Relaxed structures from a DFT study of Be on Si's site at the Lomer edge dislocation in Si (Fd-3m)

They can include metastable forms and reference structures, such as a clean host or a free molecule. Learned potentials proposed many of the starting structures, and made any amorphous part.

The defect in the dipole's cell (BeSi559), relaxed in r2SCAN:
560
Lattice="19.118 -19.3038 -1.9265 19.1181 19.3038 1.9234 0 0 15.3992" pbc="T T T"
Si 19.12 -17.241 -0.002
Si 21.165 -15.868 -0.002
Si 17.285 -15.842 -0.002
Si 15.874 -11.681 -0.001
Si 19.61 -11.744 -0.002
Si 23.458 -11.739 -0.002
Si 12.098 -11.564 -0.001
Si 21.538 -10.353 -0.002
Si 25.444 -10.379 -0.002
Si 10.187 -10.272 -0.001
Si 14.027 -10.3 -0.001
Si 17.768 -10.32 -0.001
Si 8.273 -6.456 0
Si 12.117 -6.457 -0.001
Si 15.822 -6.309 -0.001
Si 19.533 -6.194 -0.002
Si 23.398 -6.177 -0.002
Si 27.353 -6.049 -0.003
Si 31.277 -6.048 -0.003
Si 10.195 -5.225 -0.001
Si 6.49 -5.007 0
Si 13.901 -5.012 -0.001
Si 17.58 -4.817 -0.001
Si 21.402 -4.809 -0.001
Si 25.293 -4.754 -0.004
Si 33.333 -4.745 -0.002
Si 29.316 -4.588 -0.003
Si 9.007 -1.231 0
Si 11.391 -1.232 0.001
Si 5.401 -0.755 0.001
Si 14.998 -0.756 0.001
Si 1.521 -0.7 0.002
Si 18.882 -0.701 0.006
Si 22.772 -0.652 0.013
Si 35.877 -0.661 0.001
Si 26.71 -0.597 -0.039
Si 31.933 -0.541 0.001
Si 18.821 -18.591 1.923
Si 17.54 -14.49 1.92
Si 21.37 -14.498 1.921
Si 19.502 -13.114 1.92
Si 23.38 -13.142 1.921
Si 15.788 -12.998 1.918
Si 10.192 -8.993 1.925
Si 14.036 -9.012 1.922
Si 17.775 -8.983 1.923
Si 21.544 -8.962 1.922
Si 25.447 -8.944 1.922
Si 29.315 -8.937 1.922
Si 8.261 -7.728 1.926
Si 12.125 -7.732 1.923
Si 15.884 -7.625 1.923
Si 19.624 -7.564 1.923
Si 23.466 -7.579 1.922
Si 27.377 -7.496 1.922
Si 10.197 -3.981 1.925
Si 6.584 -3.707 1.925
Si 13.811 -3.71 1.924
Si 17.399 -3.458 1.923
Si 21.232 -3.436 1.923
Si 25.18 -3.357 1.923
Si 33.454 -3.345 1.923
Si 29.313 -3.128 1.923
Si 8.509 -2.465 1.924
Si 11.887 -2.468 1.925
Si 4.981 -2.089 1.925
Si 15.415 -2.093 1.923
Si 19.215 -2.057 1.923
Si 23.082 -2.028 1.923
Si 35.555 -2.022 1.922
Si 27.074 -1.911 1.923
Si 31.555 -1.902 1.922
Si 7.931 1.901 1.924
Si 12.482 1.9 1.924
Si 3.903 2.028 1.925
Si 16.533 2.028 1.924
Si 20.489 2.065 1.924
Si 24.505 2.109 1.923
Be 27.465 2.093 1.922
Si 34.368 2.113 1.922
Si 30.721 2.51 1.923
Si 10.204 3.112 1.924
Si 6.025 3.343 1.924
Si 14.393 3.342 1.924
Si 18.403 3.435 1.924
Si 22.356 3.473 1.924
Si 32.72 3.727 1.922
Si 26.131 3.895 1.923
Si 28.836 3.934 1.922
Si 8.256 7.477 1.924
Si 12.139 7.476 1.924
Si 16.053 7.565 1.924
Si 19.899 7.562 1.924
Si 23.625 7.639 1.923
Si 27.374 7.768 1.923
Si 10.197 8.916 1.924
Si 14.068 8.926 1.924
Si 17.969 8.954 1.924
Si 21.732 8.996 1.923
Si 25.458 9.037 1.923
Si 23.679 13.011 1.923
Si 16.111 13.135 1.924
Si 19.975 13.115 1.924
Si 18.108 14.5 1.924
Si 21.923 14.499 1.924
Si 19.177 -17.248 3.847
Si 21.197 -15.867 3.847
Si 17.364 -15.845 3.847
Si 15.871 -11.684 3.844
Si 19.609 -11.746 3.845
Si 23.458 -11.739 3.846
Si 12.087 -11.581 3.832
Si 21.538 -10.354 3.846
Si 25.444 -10.379 3.846
Si 14.018 -10.311 3.838
Si 17.765 -10.323 3.846
Si 12.117 -6.459 3.849
Si 15.823 -6.308 3.848
Si 19.533 -6.195 3.848
Si 23.398 -6.177 3.847
Si 27.353 -6.05 3.848
Si 31.277 -6.048 3.848
Si 10.196 -5.225 3.85
Si 6.49 -5.007 3.85
Si 13.901 -5.012 3.848
Si 17.581 -4.817 3.847
Si 21.402 -4.809 3.847
Si 25.293 -4.754 3.849
Si 33.333 -4.745 3.848
Si 29.316 -4.588 3.848
Si 9.007 -1.231 3.848
Si 11.392 -1.231 3.848
Si 5.401 -0.755 3.848
Si 14.999 -0.755 3.845
Si 1.521 -0.7 3.847
Si 18.882 -0.702 3.842
Si 22.772 -0.652 3.834
Si 35.877 -0.662 3.843
Si 31.933 -0.541 3.844
Si 12.86 0.549 3.848
Si 7.54 0.551 3.849
Si 3.588 0.673 3.849
Si 16.816 0.67 3.848
Si 20.709 0.707 3.849
Si 34.056 0.76 3.848
Si 28.085 1.243 3.835
Si 10.2 4.57 3.849
Si 6.159 4.74 3.848
Si 14.241 4.737 3.848
Si 18.151 4.802 3.845
Si 21.984 4.809 3.844
Si 32.972 5.017 3.84
Si 29.224 5.203 3.825
Si 8.23 6.029 3.848
Si 12.169 6.028 3.848
Si 16.137 6.16 3.846
Si 20.015 6.188 3.842
Si 23.705 6.33 3.848
Si 31.169 6.435 3.824
Si 17.963 10.346 3.849
Si 21.729 10.331 3.849
Si 14.064 10.361 3.849
Si 16.041 11.73 3.849
Si 19.881 11.747 3.849
Si 23.612 11.7 3.848
Si 12.135 11.809 3.849
Si 18.283 15.871 3.849
Si 22.111 15.855 3.849
Si 20.298 17.256 3.848
Si 10.2 -10.258 3.86
Si 8.273 -6.456 3.851
Si 26.71 -0.597 3.884
Si 24.626 0.741 3.865
Si 30.44 1.224 3.861
Si 25.647 5.062 3.875
Si 27.391 6.552 3.893
Si 25.455 10.316 3.851
Si 18.835 -18.59 5.773
Si 17.561 -14.488 5.771
Si 21.381 -14.497 5.772
Si 19.515 -13.111 5.772
Si 23.386 -13.14 5.772
Si 15.81 -12.993 5.772
Si 10.2 -8.985 5.784
Si 14.034 -9.019 5.765
Si 17.774 -8.986 5.771
Si 21.543 -8.963 5.771
Si 25.446 -8.945 5.772
Si 29.315 -8.939 5.772
Si 8.262 -7.728 5.777
Si 12.131 -7.727 5.778
Si 15.881 -7.629 5.769
Si 19.622 -7.565 5.771
Si 23.465 -7.581 5.772
Si 27.376 -7.498 5.772
Si 10.198 -3.979 5.773
Si 6.583 -3.705 5.773
Si 13.813 -3.707 5.77
Si 17.399 -3.456 5.77
Si 21.234 -3.428 5.766
Si 25.169 -3.366 5.781
Si 33.453 -3.343 5.771
Si 29.319 -3.135 5.78
Si 8.508 -2.464 5.773
Si 11.888 -2.466 5.773
Si 4.981 -2.087 5.774
Si 15.415 -2.089 5.771
Si 19.215 -2.05 5.77
Si 23.084 -2.015 5.767
Si 35.555 -2.017 5.77
Si 27.074 -1.942 5.794
Si 31.554 -1.896 5.772
Si 7.935 1.9 5.773
Si 12.461 1.898 5.773
Si 3.925 2.025 5.774
Si 16.472 2.022 5.772
Si 20.334 2.051 5.772
Si 24.136 2.093 5.772
Si 34.495 2.097 5.769
Si 27.617 2.441 5.776
Si 30.975 2.476 5.763
Si 10.198 3.109 5.773
Si 6.035 3.343 5.773
Si 14.361 3.341 5.773
Si 18.316 3.434 5.772
Si 22.147 3.452 5.772
Si 25.724 3.723 5.78
Si 32.897 3.719 5.768
Si 29.279 3.984 5.772
Si 8.256 7.476 5.773
Si 12.139 7.475 5.773
Si 16.054 7.563 5.772
Si 19.901 7.559 5.77
Si 23.628 7.636 5.778
Si 27.38 7.807 5.811
Si 10.197 8.916 5.773
Si 14.068 8.925 5.772
Si 17.97 8.951 5.771
Si 21.734 8.993 5.773
Si 25.449 9.046 5.785
Si 23.679 13.011 5.774
Si 16.11 13.134 5.774
Si 19.975 13.115 5.774
Si 18.108 14.5 5.774
Si 21.923 14.499 5.774
Si 19.185 -17.247 7.698
Si 21.203 -15.866 7.698
Si 17.374 -15.842 7.698
Si 15.881 -11.68 7.699
Si 19.614 -11.744 7.697
Si 23.46 -11.739 7.697
Si 12.115 -11.556 7.699
Si 21.541 -10.354 7.697
Si 25.445 -10.38 7.697
Si 10.194 -10.277 7.699
Si 14.038 -10.292 7.699
Si 17.772 -10.319 7.699
Si 8.274 -6.451 7.699
Si 12.124 -6.449 7.698
Si 15.82 -6.314 7.697
Si 19.533 -6.194 7.695
Si 23.392 -6.183 7.699
Si 27.352 -6.052 7.699
Si 31.279 -6.052 7.7
Si 10.198 -5.223 7.698
Si 6.489 -5.004 7.699
Si 13.907 -5.005 7.698
Si 17.578 -4.819 7.696
Si 21.401 -4.806 7.693
Si 25.286 -4.762 7.702
Si 33.334 -4.745 7.696
Si 29.317 -4.594 7.701
Si 9.006 -1.233 7.698
Si 11.389 -1.234 7.699
Si 5.405 -0.756 7.699
Si 14.988 -0.759 7.697
Si 1.529 -0.703 7.699
Si 18.862 -0.71 7.697
Si 22.738 -0.67 7.697
Si 35.89 -0.665 7.696
Si 26.675 -0.566 7.7
Si 31.949 -0.546 7.697
Si 12.852 0.55 7.698
Si 7.542 0.551 7.699
Si 3.594 0.673 7.699
Si 16.799 0.67 7.698
Si 20.675 0.708 7.698
Si 24.548 0.76 7.7
Si 34.081 0.766 7.697
Si 28.116 1.235 7.706
Si 30.495 1.247 7.696
Si 10.197 4.569 7.698
Si 6.163 4.74 7.698
Si 14.23 4.738 7.698
Si 18.128 4.805 7.697
Si 21.944 4.814 7.696
Si 25.613 5.032 7.699
Si 33.001 5.023 7.693
Si 29.3 5.234 7.695
Si 8.23 6.029 7.698
Si 12.163 6.029 7.698
Si 16.124 6.163 7.698
Si 19.991 6.194 7.698
Si 23.687 6.318 7.699
Si 27.391 6.486 7.703
Si 31.217 6.471 7.696
Si 17.963 10.344 7.697
Si 21.728 10.329 7.699
Si 25.451 10.322 7.709
Si 14.064 10.36 7.698
Si 16.041 11.729 7.698
Si 19.88 11.746 7.698
Si 23.608 11.704 7.702
Si 12.135 11.808 7.699
Si 18.282 15.874 7.697
Si 22.109 15.858 7.696
Si 20.296 17.26 7.696
Si 18.834 -18.59 9.624
Si 17.562 -14.488 9.624
Si 21.381 -14.497 9.624
Si 19.515 -13.11 9.623
Si 23.386 -13.14 9.623
Si 15.81 -12.993 9.625
Si 10.2 -8.983 9.614
Si 14.035 -9.017 9.632
Si 17.775 -8.982 9.625
Si 21.541 -8.966 9.623
Si 25.445 -8.946 9.623
Si 29.315 -8.94 9.623
Si 8.262 -7.727 9.621
Si 12.132 -7.726 9.62
Si 15.882 -7.626 9.628
Si 19.624 -7.56 9.624
Si 23.461 -7.585 9.623
Si 27.376 -7.5 9.623
Si 10.196 -3.979 9.624
Si 6.583 -3.706 9.624
Si 13.81 -3.709 9.625
Si 17.394 -3.46 9.622
Si 21.223 -3.439 9.622
Si 25.166 -3.359 9.622
Si 33.457 -3.345 9.622
Si 29.314 -3.127 9.622
Si 8.508 -2.465 9.624
Si 11.887 -2.467 9.624
Si 4.981 -2.087 9.625
Si 15.411 -2.091 9.624
Si 19.206 -2.056 9.622
Si 23.067 -2.027 9.622
Si 35.559 -2.019 9.622
Si 27.061 -1.914 9.622
Si 31.56 -1.899 9.622
Si 7.936 1.9 9.624
Si 12.457 1.898 9.624
Si 3.928 2.025 9.624
Si 16.464 2.023 9.623
Si 20.322 2.052 9.623
Si 24.118 2.097 9.623
Si 34.506 2.1 9.621
Si 27.616 2.467 9.622
Si 30.992 2.479 9.622
Si 10.197 3.109 9.624
Si 6.037 3.344 9.624
Si 14.355 3.342 9.624
Si 18.306 3.436 9.624
Si 22.131 3.458 9.623
Si 25.706 3.728 9.622
Si 32.911 3.726 9.622
Si 29.299 3.989 9.622
Si 8.256 7.475 9.624
Si 12.137 7.475 9.624
Si 16.048 7.564 9.624
Si 19.891 7.562 9.624
Si 23.617 7.632 9.623
Si 27.38 7.762 9.623
Si 10.197 8.915 9.624
Si 14.065 8.925 9.624
Si 17.964 8.954 9.624
Si 21.728 8.993 9.623
Si 25.456 9.025 9.623
Si 23.674 13.019 9.622
Si 16.111 13.133 9.623
Si 19.974 13.116 9.623
Si 18.107 14.502 9.622
Si 21.919 14.505 9.622
Si 19.177 -17.247 11.549
Si 21.198 -15.867 11.548
Si 17.364 -15.845 11.549
Si 23.457 -11.74 11.548
Si 21.537 -10.355 11.549
Si 25.443 -10.38 11.548
Si 10.2 -10.257 11.538
Si 8.273 -6.455 11.547
Si 12.117 -6.458 11.549
Si 23.393 -6.182 11.545
Si 27.352 -6.051 11.546
Si 31.279 -6.05 11.545
Si 10.196 -5.225 11.549
Si 6.49 -5.007 11.549
Si 25.286 -4.762 11.542
Si 33.333 -4.743 11.548
Si 29.317 -4.593 11.543
Si 9.006 -1.233 11.549
Si 11.389 -1.234 11.55
Si 14.989 -0.758 11.549
Si 18.862 -0.71 11.549
Si 22.738 -0.67 11.548
Si 35.89 -0.665 11.547
Si 26.675 -0.566 11.544
Si 31.949 -0.546 11.547
Si 12.852 0.55 11.549
Si 7.542 0.551 11.549
Si 3.594 0.673 11.55
Si 16.8 0.67 11.549
Si 20.674 0.708 11.547
Si 24.548 0.76 11.545
Si 34.081 0.766 11.546
Si 28.116 1.235 11.538
Si 30.495 1.247 11.548
Si 10.197 4.569 11.549
Si 6.163 4.739 11.549
Si 14.23 4.738 11.55
Si 25.613 5.032 11.547
Si 29.3 5.234 11.549
Si 8.23 6.029 11.549
Si 12.163 6.029 11.549
Si 16.124 6.163 11.55
Si 19.992 6.194 11.55
Si 23.687 6.318 11.547
Si 27.391 6.486 11.543
Si 31.217 6.47 11.548
Si 21.727 10.331 11.547
Si 25.451 10.323 11.537
Si 14.066 10.358 11.55
Si 16.041 11.73 11.55
Si 19.879 11.748 11.549
Si 23.607 11.705 11.543
Si 12.137 11.804 11.549
Si 18.285 15.872 11.548
Si 22.111 15.857 11.549
Si 20.299 17.259 11.549
Si 15.871 -11.683 11.552
Si 19.608 -11.746 11.55
Si 12.087 -11.58 11.565
Si 14.018 -10.311 11.559
Si 17.765 -10.321 11.55
Si 15.824 -6.306 11.551
Si 19.533 -6.191 11.551
Si 13.901 -5.011 11.55
Si 17.581 -4.814 11.551
Si 21.402 -4.805 11.552
Si 5.405 -0.756 11.55
Si 1.529 -0.702 11.55
Si 18.128 4.805 11.55
Si 21.944 4.814 11.551
Si 33.001 5.023 11.551
Si 17.963 10.345 11.55
Si 27.074 -1.942 13.45
Si 27.38 7.808 13.434
Si 18.821 -18.592 13.473
Si 17.54 -14.49 13.476
Si 21.37 -14.498 13.474
Si 19.501 -13.114 13.475
Si 23.379 -13.142 13.474
Si 15.788 -12.997 13.478
Si 10.192 -8.993 13.473
Si 14.036 -9.012 13.475
Si 17.774 -8.983 13.474
Si 21.543 -8.962 13.473
Si 25.446 -8.944 13.472
Si 29.315 -8.938 13.472
Si 8.261 -7.728 13.473
Si 12.125 -7.732 13.474
Si 15.883 -7.624 13.474
Si 19.623 -7.564 13.473
Si 23.465 -7.58 13.472
Si 27.376 -7.497 13.472
Si 10.197 -3.98 13.474
Si 6.583 -3.706 13.474
Si 13.812 -3.708 13.475
Si 17.4 -3.454 13.476
Si 21.234 -3.428 13.479
Si 25.169 -3.366 13.463
Si 33.453 -3.342 13.474
Si 29.319 -3.134 13.464
Si 8.508 -2.465 13.474
Si 11.887 -2.467 13.475
Si 4.981 -2.088 13.475
Si 15.414 -2.09 13.475
Si 19.215 -2.049 13.477
Si 23.084 -2.014 13.479
Si 35.555 -2.016 13.474
Si 31.554 -1.896 13.473
Si 7.935 1.9 13.475
Si 12.461 1.898 13.475
Si 3.925 2.026 13.475
Si 16.472 2.022 13.475
Si 20.334 2.051 13.475
Si 24.136 2.093 13.474
Si 34.495 2.097 13.473
Si 27.617 2.441 13.469
Si 30.975 2.476 13.481
Si 10.198 3.109 13.475
Si 6.035 3.343 13.474
Si 14.361 3.341 13.475
Si 18.316 3.434 13.475
Si 22.147 3.452 13.475
Si 25.724 3.723 13.465
Si 32.897 3.719 13.475
Si 29.279 3.984 13.473
Si 8.256 7.475 13.474
Si 12.139 7.475 13.475
Si 16.054 7.563 13.476
Si 19.901 7.559 13.477
Si 23.627 7.636 13.468
Si 10.197 8.915 13.475
Si 14.069 8.924 13.476
Si 17.97 8.951 13.476
Si 21.734 8.993 13.472
Si 25.449 9.047 13.46
Si 23.679 13.012 13.472
Si 16.11 13.136 13.475
Si 19.974 13.117 13.474
Si 18.107 14.502 13.475
Si 21.923 14.501 13.474
Si 12.86 0.549 15.399
Si 7.54 0.551 15.399
Si 3.588 0.672 15.4
Si 16.816 0.669 15.399
Si 20.709 0.707 15.397
Si 24.626 0.74 15.381
Si 34.057 0.76 15.395
Si 28.085 1.242 15.409
Si 30.44 1.225 15.384
Si 10.2 4.57 15.399
Si 6.159 4.74 15.399
Si 14.241 4.737 15.4
Si 18.151 4.802 15.402
Si 21.984 4.809 15.403
Si 32.972 5.017 15.404
Si 25.646 5.062 15.37
Si 29.223 5.203 15.419
Si 8.229 6.029 15.4
Si 12.169 6.028 15.4
Si 16.137 6.16 15.402
Si 20.015 6.189 15.405
Si 23.705 6.33 15.398
Si 31.168 6.435 15.42
Si 27.39 6.552 15.352
Si 17.963 10.346 15.399
Si 21.729 10.331 15.397
Si 25.455 10.316 15.395
Si 14.065 10.361 15.399
Si 16.041 11.73 15.399
Si 19.881 11.748 15.398
Si 23.612 11.7 15.397
Si 12.135 11.808 15.398
Si 18.282 15.875 15.4
Si 22.11 15.856 15.399
Si 20.297 17.259 15.399
